* IrSi (Pnma), He migration by the interstitial mechanism, on the way He takes a site of Si and pushes that atom out: r2SCAN+rVV10 on rescaled r2SCAN geometries (remark: not checked against measurements; one hop wasn't confirmed by a DFT saddle, so a barrier may be higher) diffusion barrier along [010] without ZPE correction 1.08 eV, migration energy E_m along [010] including r2SCAN ZPE 1.02 eV